- t-phase HfO₂ (P42/nmc) with 12.5% Tb (cation-site basis) and 3.12% compensating O vacancies (O-site basis), zero stress, one Hf₂₈Tb₄O₆₂ special quasirandom structure (SQS): LDA (remark: the same calculation in r2SCAN+rVV10 missed its lab check; the tetragonal cell is distorted, and is tetragonal only on average) E − E_Pca2_1 -23.9 meV per formula unit
- antipolar orthorhombic (Pbca) Hf₀.₇₅Zr₀.₂₅O₂ doped with 6.25 cat.% Ba, charge-compensated by oxygen vacancies on 3.12% of the O sites, zero stress, one Hf₂₃Zr₇Ba₂O₆₂ special quasirandom structure (SQS): LDA (remark: not checked against measurements) E − E_Pca2_1 -27.7 meV per formula unit
- HfO₂ + 9.38 at.% Al + 9.38 at.% V (cation basis), orthorhombic Pbca, antipolar, zero stress, one Hf₂₆Al₃V₃O₆₄ special quasirandom structure (SQS): HSE06 on r²SCAN+rVV10 geometries (remark: not checked against measurements) E − E_Pca2_1 48.8 meV per formula unit
- t-phase HfO₂ (P42/nmc) with 6.25% Ag (cation-site basis) and 4.69% compensating O vacancies (O-site basis), zero stress, one Hf₃₀Ag₂O₆₁ special quasirandom structure (SQS): r2SCAN (remark: the same calculation in r2SCAN+rVV10 missed its lab check; the tetragonal cell is distorted, and is tetragonal only on average) E − E_Pca2_1 -15.3 meV per formula unit
- monoclinic (P21/c) Hf₀.₅Zr₀.₅O₂ with Al on 6.25% and Ti on 3.12% of cation sites and compensating vacancies on 1.56% of O sites, zero stress, one Zr₁₅Hf₁₄Al₂TiO₆₃ special quasirandom structure (SQS): r2SCAN (remark: not checked against measurements) E − E_Pca2_1 -46.0 meV per formula unit
- Si+Ti co-substituted HfO₂ with the tetragonal P42/nmc structure (cation-site fractions: 6.25% Si, 6.25% Ti), zero stress, one Hf₂₈Si₂Ti₂O₆₄ special quasirandom structure (SQS): r²SCAN+rVV10 (remark: this method missed its lab check; the polar phase is strongly distorted; the tetragonal cell is distorted, and is tetragonal only on average) E − E_Pca2_1 -24.8 meV per formula unit
- nonpolar orthorhombic Pbcn polymorph of HfO₂ in which La occupies 6.25% of the metal positions and H occupies 3.12% of the anion positions, zero stress, one Hf₃₀La₂O₆₂H₂ special quasirandom structure (SQS): PBEsol (remark: not checked against measurements) E − E_Pca2_1 65.0 meV per formula unit
- HfO₂ + 3.12 at.% Al + 3.12 at.% P (cation basis), orthorhombic Pbca, antipolar, zero stress, one Hf₃₀AlPO₆₄ special quasirandom structure (SQS): PBEsol (remark: not checked against measurements; a more distorted form of the stress-free polar phase is lower) E − E_Pca2_1 -3.1 meV per formula unit